r2SCAN+rVV10 predicts that the reaction Mo(CO)6 → Mo(CO)5* + CO* at a full inhibitor layer of butanal (bound by butanal → C4H7O* + ½ H2; 5.6 per nm²), less one molecule per cell, on pristine TiN(100) (supercell area of 1.78 nm²) (remark: not checked against measurements; other bonds change too; the inhibitors move aside, over an unknown barrier) has an apparent activation energy relative to the separated reactants of 1.23 eV, an activation barrier from the adsorbed state of 1.80 eV, a ΔETS, inhibited minus uninhibited surface, each at its best site of 2.31 eV and an E(adsorbed products) − E(separated reactants) of 0.49 eV.
RPBE//r2SCAN+rVV10 predicts that the reaction Ru(acac)3 → Ru(acac)2* + acac* (Ru(acac)3 = tris(acetylacetonato)ruthenium) on Cu(111) (clean surface) (supercell area of 1.48 nm²) (remark: r2SCAN+rVV10 missed its lab check on barriers; the saddle may be that of another motion) has an apparent activation energy relative to the separated reactants of 3.20 eV.
r2SCAN+rVV10 predicts that the reaction [C3H3N2]H* + Hf(NMe2)4 → [C3H3N2]Hf(NMe2)3* + HNMe2 (Hf(NMe2)4 = tetrakis(dimethylamido)hafnium) at a full inhibitor layer of imidazole (bound by imidazole + OH* → C3H3N2* + H2O; 3.3 per nm²), less one molecule per cell, on non-crystalline HfO2 with 6.7 surface OH groups per square nanometer (supercell area of 1.19 nm²) (remark: not checked against measurements; an unconfirmed saddle; one patch of a glass that a learned potential made; other bonds change too) has an apparent activation energy relative to the separated reactants of -1.20 eV and an activation barrier from the adsorbed state of 0.07 eV.
rev-vdW-DF2//r2SCAN+rVV10 predicts that the reaction MoCl5 → MoCl4* + Cl* at a full inhibitor layer of acetone (bound by acetone → C3H5O* + ½ H2; 4.7 per nm²), less one molecule per cell, on bare W(110) (1.48 nm² cell) (remark: not checked against measurements; the inhibitors move aside, over an unknown barrier) has an apparent activation energy relative to the separated reactants of -2.11 eV, an activation barrier from the adsorbed state of 0.45 eV, a ΔETS, inhibited minus uninhibited surface, each at its best site of 4.03 eV and an E(adsorbed products) − E(separated reactants) of -2.19 eV.
rev-vdW-DF2//r2SCAN+rVV10 predicts that the reaction [C12H28NSi]* + Mo(CO)6 → [C12H28NSi]Mo(CO)5* + CO at a full inhibitor layer of (dimethylamino)dimethyl(octyl)silane (bound by SiMe2(nOct)(NMe2) → SiC12H28N* + ½ H2; 2.6 per nm²) on Mo(110) (clean surface) (supercell area of 1.54 nm²) (remark: not checked against measurements; from a constrained structure, not a true saddle; its electronic state is in doubt) has an apparent activation energy relative to the separated reactants of 1.25 eV and an activation barrier from the adsorbed state of 1.73 eV.
r2SCAN+rVV10 predicts that the reaction [C4H10O3Si]H* + HfCp(NMe2)3 → [C4H10O3Si]Hf(C5H5)(NMe2)2* + HNMe2 (HfCp(NMe2)3 = (cyclopentadienyl)tris(dimethylamido)hafnium) at a full inhibitor layer of butyltrihydroxysilane (bound by Si(nBu)(OH)3 → SiC4H11O3* + ½ H2; 5.1 per nm²), less one molecule per cell, on Ru(0001) (clean surface) (supercell area of 1.57 nm²) (remark: not checked against measurements; an unconfirmed saddle; the reference layer relaxed to a lower form) has an apparent activation energy relative to the separated reactants of 0.80 eV and an activation barrier from the adsorbed state of 1.53 eV.
HSE06-D3(BJ)//r2SCAN+rVV10 gives the reaction O-[C3H9Si]* + GaCl3 → O-GaCl2* + [C3H9Si]Cl at a full inhibitor layer of (dimethylamino)trimethylsilane (bound by SiMe3(NMe2) + H* → SiC3H9* + C2H7N; 2.8 per nm²), less one molecule per cell, on amorphous SiO2 with 4.1 OH per nm² (1.45 nm² cell) (remark: not checked against measurements; one patch of a glass that a learned potential made; the slab has a lower form) an apparent activation energy relative to the separated reactants of 0.56 eV, an activation barrier from the adsorbed state of 1.66 eV, an E(adsorbed products) − E(separated reactants) of -0.35 eV and a ΔE, separated reactants → separated products of -0.02 eV.
HSE06-D3(BJ)//r2SCAN+rVV10 gives the reaction O-[C3H9Si]* + MoO2Cl2 → O-MoOCl2(O[C3H9Si])* at a full inhibitor layer of (dimethylamino)trimethylsilane (bound by SiMe3(NMe2) + H* → SiC3H9* + C2H7N; 3.3 per nm²), less one molecule per cell, on Si0.5Ge0.5(100):OH,H with OH on Si and H on Ge in each dimer, alternating sides along the row (supercell area of 1.22 nm²) (remark: not checked against measurements; one random arrangement of the alloy) an apparent activation energy relative to the separated reactants of 0.94 eV, an activation barrier from the adsorbed state of 1.89 eV and an E(adsorbed products) − E(separated reactants) of -0.33 eV.